compound	space group	method	result
SbI3Cl8	P-1	hybrid DFT (HSE06)	calculated band-gap energy 2.17 eV
K2IrTlH6	Fm-3m	G0W0 with spin-orbit coupling	calculated band-gap energy 2.71 eV
Sr2CoScPO3	P4/nmm	r2SCAN, from the optical spectrum	free-carrier plasma frequency ωp 2.48 eV
LiGe	I4mm	r2SCAN, from the Fermi surface	mean plasma frequency 8.49 eV
CaGeI4	P21/m	optB88-vdW	enthalpy of formation -1.03 eV per atom
γ-Ge3N4	Fd-3m	DFT (r2SCAN)	conduction-band density of states effective mass 0.88 m0; electron effective mass in the lightest direction 0.42 m0; electron effective mass in the heaviest direction 0.42 m0; CB to CB+1 separation ΔE at the CBM k-point 0.00 eV; density of states effective mass of holes mdh 8.99 m0; smallest principal effective mass of holes 1.13 m0
Li5Nb5W3O24	R3	DFT (r2SCAN)	static k value 34.2
Re3SnAs3P3	Fmm2	r2SCAN+rVV10	magnetic moment 0.00 μB/atom